An O atom (neighbours Ga at 1.96 Å (which has 5 O), Zn at 2.04 Å (4 O), In at 2.09 Å (5 O), In at 2.47 Å (6 O)) in InGaZnO4 quenched into the amorphous state at 3 K ps⁻¹ (pristine, quenched model 6, 1 eV broadening, energies calibrated against the measured ZnO peak) was studied in r²SCAN with half a core hole (remark: not checked against measurements; a learned potential made the glass), where its peak cross-section of the O K-edge absorption (1st of 3 peaks) equals 1.10 Mb, its peak cross-section of the O K-edge absorption (2nd of 3 peaks) equals 0.98 Mb and its peak cross-section of the O K-edge absorption (3rd of 3 peaks) equals 0.80 Mb.
An O atom (neighbours Ga at 1.86 Å (which has 4 O), Ga at 1.91 Å (4 O), Ga at 2.06 Å (5 O); 1.6 Å from the defect) at an O vacancy (charge +2; the missing O was bonded to 2 Ga and 1 Zn; nearest metals Ga at 2.0 Å, Ga at 2.1 Å, Zn at 2.5 Å, Ga at 3.6 Å and Zn at 3.7 Å) in amorphous Ga-Zn oxide (Ga:Zn = 5:1) (1 eV broadening, energy scale calibrated to ZnO's measured peak) was studied in r²SCAN with half a core hole (remark: not checked against measurements; a learned potential made the glass), where its peak cross-section of the O K-edge absorption (1st of 4 peaks) equals 1.32 Mb, its peak cross-section of the O K-edge absorption (2nd of 4 peaks) equals 0.77 Mb, its peak cross-section of the O K-edge absorption (3rd of 4 peaks) equals 0.70 Mb and its peak cross-section of the O K-edge absorption (4th of 4 peaks) equals 0.57 Mb.